[r²SCAN+rVV10] Ir(111), with a quarter layer of O in fcc hollows (2×2), surface Ir atom (bonded to O and 9 Ir, and to Sn of the adsorbate; 1.1 Å below the adsorbate-free surface's top heavy atom) beside intact adsorbed SnCl4, coverage 0.98 per nm² (remark: at best metastable, as a reacted form is lower): bond distance R(Ir–O) = 2.09 angstrom, minimum bond distance r_min(Ir–Ir) = 2.61 angstrom, d_max(Ir–Ir) = 2.93 angstrom, Ir–Sn(ads) bond length = 2.60 angstrom